Task: estimate the r²SCAN+U result for Ni2V4O9 (space group Cc).
Answer: electron density of states mass 7.7 m_e, effective density of conduction states at 300 K 5.4e+20 per cm³, distance to the next conduction band of its spin 0.00 eV, distance to the conduction bottom of the other spin 0.97 eV, hole mass 9.7 m_e and hole density of states mass 8.9 m_e

Q: What does DFT (r2SCAN) give for SrAm2(PO4)2 (space group R-3m)?
A: The electron density of states mass is 0.25 m_e, the effective density of conduction states at 300 K is 3.1e+18 per cm³, the distance to the next conduction band of its spin is 0.43 eV, the distance to the conduction bottom of the other spin is 0.61 eV, the hole mass is 28 m_e and the hole density of states mass is 18 m_e.

Task: estimate the r²SCAN+rVV10 result for TlInCl2 (space group P4mm).
Answer: electron density of states mass 1.0 m_e, effective density of conduction states at 300 K 2.6e+19 per cm³, distance to the next conduction band 0.44 eV, hole mass 1.7 m_e, hole density of states mass 4.1 m_e and effective density of valence states at 300 K 2.1e+20 per cm³

Task: estimate the DFT (r2SCAN) result for La6UO12 (space group R-3).
Answer: electron density of states mass 24 m_e, effective density of conduction states at 300 K 2.9e+21 per cm³, distance to the next conduction band 0.69 eV, hole mass 5.9 m_e, hole density of states mass 19 m_e and effective density of valence states at 300 K 2e+21 per cm³

Task: estimate the DFT (r2SCAN) result for Ac2P3N7 (space group C2/c).
Answer: electron density of states mass 1.5 m_e, effective density of conduction states at 300 K 4.7e+19 per cm³, distance to the next conduction band 0.00 eV, hole mass 2.3 m_e, hole density of states mass 5.3 m_e and effective density of valence states at 300 K 3.1e+20 per cm³

Task: estimate the r²SCAN+U+rVV10 result for AgVBr4 (space group C2/c).
Answer: electron density of states mass 2.9 m_e, effective density of conduction states at 300 K 1.2e+20 per cm³, distance to the next conduction band of its spin 0.00 eV, distance to the conduction bottom of the other spin 1.29 eV, hole mass 2.2 m_e and hole density of states mass 2.2 m_e

Task: estimate the r²SCAN+rVV10 result for WOCl4 (space group I4).
Answer: electron density of states mass 3.0 m_e, effective density of conduction states at 300 K 1.3e+20 per cm³, distance to the next conduction band 0.49 eV, hole mass 10 m_e, hole density of states mass 18 m_e and effective density of valence states at 300 K 1.9e+21 per cm³

Task: estimate the DFT (r2SCAN) result for silver sulfate (space group I-42m).
Answer: electron density of states mass 0.50 m_e, effective density of conduction states at 300 K 8.9e+18 per cm³, distance to the next conduction band 4.45 eV, hole mass 1.1 m_e, hole density of states mass 1.2 m_e and effective density of valence states at 300 K 3.2e+19 per cm³

Task: estimate the DFT (r2SCAN) result for Rb3AcSb2O6 (space group P-3m1).
Answer: electron density of states mass 1.6 m_e, effective density of conduction states at 300 K 5e+19 per cm³, distance to the next conduction band 0.87 eV, hole mass 1.8 m_e, hole density of states mass 4.9 m_e and effective density of valence states at 300 K 2.7e+20 per cm³

Q: What does r²SCAN+rVV10 give for KCa2Br5 (space group Immm)?
A: The electron density of states mass is 0.39 m_e, the effective density of conduction states at 300 K is 6.1e+18 per cm³, the distance to the next conduction band is 0.26 eV, the hole mass is 6.1 m_e, the hole density of states mass is 8.2 m_e and the effective density of valence states at 300 K is 5.9e+20 per cm³.

Q: What does DFT (r2SCAN) give for K2Gd4Cu4S9 (space group C2/m)?
A: The electron density of states mass is 1.4 m_e, the effective density of conduction states at 300 K is 4e+19 per cm³, the distance to the next conduction band of its spin is 0.63 eV, the hole mass is 1.4 m_e, the hole density of states mass is 2.1 m_e and the effective density of valence states at 300 K is 7.4e+19 per cm³.

Task: estimate the r²SCAN+rVV10 result for RbCoNpS3 (space group P21/m).
Answer: electron density of states mass 4.5 m_e, effective density of conduction states at 300 K 2.4e+20 per cm³, distance to the next conduction band of its spin 0.31 eV, hole mass 5.4 m_e, hole density of states mass 5.1 m_e and effective density of valence states at 300 K 2.9e+20 per cm³